Simulation summary

Crystal; Symmetry; Case; Functional; Remark; Result; lab value
Au7Cu2In2; Immm; -; DFT-r2SCAN; -; DOS within ~0.4 eV of EF 0.301 states/eV per atom; -
IrCoNi2Al4; Cm, #8; -; DFT-PBEsol; -; "DOS within ~0.4 eV of EF 0.487 states/eV per atom; spin polarisation in the vicinity of the Fermi level -2.46 %; highest spin moment of any atom 0.304 Bohr magnetons; E − E(Pmm2 ordering) 3.666 meV atom⁻¹"; -
SnTiPtSe6; P-31m; -; vdW-DF; -; DOS within ~0.4 eV of EF 0.261 states/eV per atom; -
FeCo4Pd8; C2/m, #12; at 8 GPa; DFT-HSE06; -; "DOS within ~0.4 eV of EF 0.371 states/eV per atom; spin polarisation in the vicinity of the Fermi level -45.94 %; highest spin moment of any atom 3.599 Bohr magnetons"; -
ordered Hf0.4Zr0.6Se0.8Te1.2; Cm, #8; -4.5% uniaxial strain along [100]; MGGAC; -; DOS within ~0.4 eV of EF 0.149 states/eV per atom; -
Sc8AsP3Se4; R-3m, #166; -; vdW-DF-cx; -; DOS within ~0.4 eV of EF 0.406 states/eV per atom; -
SnCd5S3Te3; Cm, #8; -; DFT-PBEsol; -; DOS within ~0.4 eV of EF 0.179 states/eV per atom; -
TiV2CN2; I4/mmm, #139; -; DFT-PBEsol; -; "DOS within ~0.4 eV of EF 0.639 states/eV per atom; GH 200.9 GPa; Hill Young's modulus EH 497.0 GPa; ω_max(Γ) of the simulation cell 720.6 cm-1; Poisson's ratio from the Hill-averaged bulk and shear moduli 0.237; longitudinal acoustic velocity (polycrystalline average) 9.924 km/s"; -
TiNb15; Pm-3m, #221; +2.4% biaxial strain in the (110) plane; vdW-DF-cx; -; DOS within ~0.4 eV of EF 1.426 states/eV per atom; -
ordered Pt3Te0.5Se3.5; Cm, #8; -; DFT-HSE06; -; DOS within ~0.4 eV of EF 0.265 states/eV per atom; -
Hf3Ru2Ni; I4/mmm; I4/mmm order with 67% unlike pairs; AM05; -; DOS within ~0.4 eV of EF 0.649 states/eV per atom; -
TiNb11; Cmmm, #65; -1% uniaxial strain along [100]; r²SCAN+SOC; -; DOS within ~0.4 eV of EF 1.411 states/eV per atom; -
Ru2VO6; Cmmm, #65; -; DFT (LDA); -; DOS within ~0.4 eV of EF 0.561 states/eV per atom; -
CoPd3; Pmmn; spins 90° spiral; DFT-PBEsol; -; "DOS within ~0.4 eV of EF 1.562 states/eV per atom; highest spin moment of any atom 2.091 Bohr magnetons; energy referenced to the solution from a parallel initial spin alignment 115.3 meV per Co atom"; CoPd3 (phase not stated): ordered moment 2 μB (for Co, neutron diffraction)
Hf2CrSi2; C2/m, #12; no spin; DFT-PBEsol; -; "DOS within ~0.4 eV of EF 0.741 states/eV per atom; E − E(FM start) 30.30 meV per Cr atom"; -
Mn3Pt; P-4m2; -1.6% uniaxial strain along [100]; DFT-PBEsol; -; "DOS within ~0.4 eV of EF 1.077 states/eV per atom; highest spin moment of any atom 2.594 Bohr magnetons; E(ε) − E(0) 1.647 meV atom⁻¹; σ_uniaxial (tensile > 0) -2.573 GPa"; unstrained Mn3Pt (cubic, Pm-3m): ordered moment 3 μB (for Mn, 77 K)
Ti6CrWFe4; I4/mmm; -; mBEEF; -; DOS within ~0.4 eV of EF 0.725 states/eV per atom; -
Si3GeSn2; P3m1; -; vdW-DF-cx; -; DOS within ~0.4 eV of EF 0.165 states/eV per atom; -
LaCuS3; R-3c; -; AM05; -; DOS within ~0.4 eV of EF 0.415 states/eV per atom; -
Ti5Mo3C2N2; C2, #5; +6.75% shear strain between [100] and [010]; DFT-PBEsol; -; "DOS within ~0.4 eV of EF 0.630 states/eV per atom; E(ε) − E(0) 17.53 meV atom⁻¹; τ 6.830 GPa"; -
WV3S2Se6; P3m1, #156; on the lattice of WMo3S2Se6; r²SCAN+rVV10; -; "DOS within ~0.4 eV of EF 0.236 states/eV per atom; spin polarisation in the vicinity of the Fermi level -25.88 %; highest spin moment of any atom 1.093 Bohr magnetons"; -
Al2BN2Sb; P3m1, #156; -; r²SCAN+rVV10; -; DOS within ~0.4 eV of EF 0.110 states/eV per atom; -
Al2In2NPAs2; C2, #5; -; DFT-PBEsol; -; "DOS within ~0.4 eV of EF 0.076 states/eV per atom; E − E(Pmm2 ordering) -37.55 meV atom⁻¹"; -
Zr2PtSiGe; I4/m, #87; -; N12; -; DOS within ~0.4 eV of EF 0.443 states/eV per atom; -
BaEu2Cu6Al3; C2/m; +2.4% biaxial strain in the (010) plane; DFT-r2SCAN; -; "DOS within ~0.4 eV of EF 1.261 states/eV per atom; spin polarisation in the vicinity of the Fermi level 63.29 %; highest spin moment of any atom 6.537 Bohr magnetons"; -
AuIn2; Pnma, #62; +2% biaxial strain in the (010) plane; DFT-PBEsol; doubtful; "DOS within ~0.4 eV of EF 0.385 states/eV per atom; E(ε) − E(0) 4.183 meV atom⁻¹"; -
Mn2FeIn3; P4/mmm; -; DFT-PBEsol; -; "DOS within ~0.4 eV of EF 0.839 states/eV per atom; spin polarisation in the vicinity of the Fermi level -30.44 %; highest spin moment of any atom 2.939 Bohr magnetons"; -
CmPd3; Pm-3m, #221; -; DFT-r2SCAN; -; "DOS within ~0.4 eV of EF 0.420 states/eV per atom; highest spin moment of any atom 6.763 Bohr magnetons"; -
BaCa2Zn11; Immm; -; HISS; -; DOS within ~0.4 eV of EF 0.267 states/eV per atom; -
TaCo5; Cmmm; spins alternating (100) planes; GAM; -; "DOS within ~0.4 eV of EF 1.667 states/eV per atom; highest spin moment of any atom 0.969 Bohr magnetons"; -
ordered Sn3Te0.5Se0.5; Pmm2, #25; -0.8% biaxial strain in the (010) plane; TM; doubtful; DOS within ~0.4 eV of EF 0.397 states/eV per atom; -
Co6Fe3Al2In; Immm, #71; -1.5% uniaxial strain along [100]; DFT-r2SCAN; -; "DOS within ~0.4 eV of EF 0.477 states/eV per atom; spin polarisation in the vicinity of the Fermi level -22.64 %; highest spin moment of any atom 2.990 Bohr magnetons; E(ε) − E(0) 2.182 meV atom⁻¹; σ_uniaxial (tensile > 0) -4.040 GPa"; -